- SrCuFeCoF₈ [Cmm2]: DFT (PBEsol) volume 13.3 Å^3/atom
- Ta12FeOsRu2 [Cm]: DFT (r2SCAN) volume 16.6 Å^3/atom
- BeZnS₂ [Pmc2₁]: hybrid DFT (HSE06) volume 17.0 Å^3/atom
- Mg₁₃Mn [C2/m]: DFT (r2SCAN) (remark: not the ground state) volume 22.1 Å^3/atom
- MgPtGa₃ [I4mm]: DFT (PBEsol) volume 17.5 Å^3/atom
- La₄AlSbSeS [P1̄]: MACE-MPA-0 (machine-learned potential) volume 30.5 Å^3/atom
- CaSc₄Zn₅ [P4/mmm]: DFT (r2SCAN) volume 19.4 Å^3/atom
- La₆Ga₂BC [Cm]: DFT (PBEsol) volume 25.8 Å^3/atom